formula  space group  system  expt.  theory  result
WSeS  P-6m2, #187  temperature: 300  -  HSE06+D3  HSE06 κph(300 K) along the crystallographic c axis from the Peierls–Boltzmann equation 3.73 W/mK
MgB₂N₂  R-3m, #166  temperature: 300, grain: 20  -  DFT-HSE06  HSE06 κph(300 K) along the crystallographic c axis from the Peierls–Boltzmann equation 57.65 W/mK
Nb₃Ta₃Mg₃O₁₁  P3m1, #156  temperature: 300  -  DFT-HSE06  HSE06 κph(300 K) along the crystallographic c axis from the Peierls–Boltzmann equation 12.65 W/mK
Al₂O₃  R3m, #160  temperature: 300, grain: 1  Al2O3 (α (sapphire), R-3c): thermal conductivity = 35 W/(m K) (single crystal, along c)  DFT-HSE06  HSE06 κph(300 K) along the crystallographic c axis from the Peierls–Boltzmann equation 17.35 W/mK
Be₃SeS₂  Cmc2₁, #36  temperature: 300  -  DFT-HSE06  HSE06 κph(300 K) along the crystallographic c axis from the Peierls–Boltzmann equation 57.71 W/mK
Ti₂HfAl₂O₉  R-3c, #167  temperature: 300  -  DFT-HSE06  HSE06 κph(300 K) along the crystallographic c axis from the Peierls–Boltzmann equation 6.57 W/mK
Zn₈BeAs₆  P2₁, #4  temperature: 300  -  DFT-HSE06  HSE06 κph(300 K) along the crystallographic c axis from the Peierls–Boltzmann equation 1.66 W/mK
RhScTe  F-43m, #216  temperature: 300  -  DFT-HSE06  HSE06 κph(300 K) along the crystallographic c axis from the Peierls–Boltzmann equation 14.68 W/mK; increase in lattice thermal conductivity on isotopic purification at 300 K (HSE06) 2.1 %
In₂ZnRbP₃  Ama2, #40  temperature: 300  -  DFT-HSE06  HSE06 κph(300 K) along the crystallographic c axis from the Peierls–Boltzmann equation 1.16 W/mK